We ran PET-OMat-S (machine-learned potential) on Ba2Mg4Se5S (space group C2) and found that its bulk modulus is 45 GPa.